First-principles data

BaZnBi2 (Imm2) / r2SCAN meta-GGA / density 7.91 g/cm³ / energy above competing phases -4 meV/atom / cohesive energy 2.63 eV/atom / states at Fermi level 0.10 per eV per atom; vs lab value: BaZnBi2 (SrZnBi2 type, I4/mmm): density = 7.98 g/cm³ (single crystal, X-ray density, X-ray diffraction)
CeIn6Ga (Fm-3m) / r2SCAN meta-GGA / density 7.30 g/cm³ / cohesive energy 2.85 eV/atom / states at Fermi level 0.67 per eV per atom
MnRh2Zn (Fm-3m) / r2SCAN meta-GGA / density 10.01 g/cm³ / cohesive energy 4.36 eV/atom / states at Fermi level 0.599 per eV per atom
CsFeSiO4 (P63) / r2SCAN+U+rVV10 / density 3.94 g/cm³ / energy above competing phases 13 meV/atom
Mn2SiN3 (Cc) / r2SCAN meta-GGA / density 4.65 g/cm³ / energy above competing phases 70 meV/atom / cohesive energy 5.07 eV/atom
CaAgBi (P63mc) / DFT (PBE) / density 7.26 g/cm³ / energy above competing phases -47 meV/atom / cohesive energy 2.89 eV/atom / states at Fermi level 0.03 per eV per atom
Mn5Ni6P6 (I4/mmm) / r2SCAN+rVV10 / density 6.46 g/cm³ / energy above competing phases 53 meV/atom / cohesive energy 4.59 eV/atom / states at Fermi level 0.35 per eV per atom
ZrIr5Te2 (I4/mmm) / DFT (PBE) / density 13.13 g/cm³ / cohesive energy 6.23 eV/atom / states at Fermi level 0.58 per eV per atom
NiTeO3 (Pnma) / r2SCAN meta-GGA / density 6.71 g/cm³ / energy above competing phases 44 meV/atom / cohesive energy 4.18 eV/atom
TlAgTe (P-62m) / DFT (PBE) / density 8.57 g/cm³ / energy above competing phases 59 meV/atom / cohesive energy 2.47 eV/atom / states at Fermi level 0.13 per eV per atom
LiLaMo2O8 (I-4) / r2SCAN meta-GGA / density 4.81 g/cm³ / energy above competing phases 14 meV/atom / cohesive energy 5.89 eV/atom
Al2SnTe4 (P4/nbm) / r2SCAN+rVV10 / density 5.19 g/cm³ / energy above competing phases 34 meV/atom / cohesive energy 3.42 eV/atom